First-principles data

ωB97X-D3(BJ) run on gaseous NbCl5(OH2)⁺, doublet, cation of: aquapentachloroniobium finished: θ_max(Cl–Nb–O) = 175 °